Computed values

Ni3In (space group Pm-3m, No. 221) was studied in rVV10, where its DOS within ~0.2 eV of EF equals 1.014 states/eV per atom, its mean magnitude of the group velocity on the Fermi surface equals 2.301 10⁵ m/s, its DOS spin polarization near EF equals -52.63 % and its maximum local spin moment equals 0.261 μB.
Within HSE06 hybrid DFT, SrCuSBr (space group P4/nmm, No. 129) is found to have a calculated minimum direct band gap of 2.042 eV.
BeAg2PbS4 (space group I-42m, No. 121) was studied in DFT (PBEsol), where its lowest zone-center optical phonon frequency (negative if imaginary) equals 45.05 cm^-1.
thortveitite-type Mg2As2O7 (space group C2/m) (+1% uniaxial strain along [010]) was studied in PBEsol0, where its calculated band gap Eg equals 6.02 eV.
Within PET-OMat-S (machine-learned potential), MgHfCo2 (space group Fm-3m) is found to have a lowest zone-center optical phonon frequency (negative if imaginary) of 183.6 cm^-1.
Cs2HfF4Cl2 (space group C2/m) was studied in DFT (PBEsol), where its lowest zone-center optical phonon frequency (negative if imaginary) equals 27.30 cm^-1.
Within r2SCAN meta-GGA, Pb4Sn4S2Te5Se (space group P2/m) is found to have a calculated band gap Eg of 0.18 eV.
diniobium pentoxide (Nb2O5) (space group C2/m, No. 12) ([001]–[010] shear strain: +4.5%) was studied in HSE06+BSE, where its binding energy of the first direct exciton equals 0.658 eV, its excitation energy of the lowest-lying bright excitonic state equals 3.572 eV and its n(589 nm) with excitonic effects equals 2.210. In the lab, unstrained Nb2O5 (B, C2/c) shows a refractive index of 2.64 (at 632.8 nm).
Within r²SCAN+SOC, Zr4Nb5 (space group P-3m1) is found to have an atomic volume of 20.1 Å3/atom.
Rb2ScSbTe4 (space group P2/m, No. 10) was studied in vdW-DF-cx, where its ΔHf equals -0.97 eV/atom.
Within r2SCAN meta-GGA, VRuCoAg (space group Pmmm, No. 47) (remark: doubtful) is found to have an atomic volume of 13.8 Å3/atom.
In4SiS4 (space group Cc, No. 9) was studied in SevenNet-l3i5 (machine-learned potential), where its ΔHf equals -0.47 eV/atom.
SiGe (space group Pnnm) was studied in DFT (PBEsol), where its atomic volume equals 21.4 Å3/atom.
Within DSH, tin(II) oxide (SnO) (space group Pca2_1, No. 29) (uniaxial [100] strain of +1.5%) is found to have a strong-absorption onset (α = 10 μm⁻¹) of 3.609 eV, an optical reflectivity at a wavelength of 589 nm of 19.23 %, an index of refraction n for 589 nm light of 2.562, a 589 nm extinction coefficient of 0.000, an index of refraction n for 193 nm light of 1.710 and a 193 nm extinction coefficient of 1.364. As measured, unstrained SnO (P4/nmm) has a refractive index of 2.78 (at 589 nm).
CCl3F3Ge (space group C2/m, No. 12) (+3% uniaxial deformation along [100], cell otherwise fixed) was studied in rVV10, where its energy relative to the unstrained structure equals 1.033 meV/atom and its tension-positive uniaxial stress equals 0.480 GPa.
Na2TeF6 (space group P-31c, No. 163) was studied in DSH, where its calculated band gap Eg equals 7.85 eV.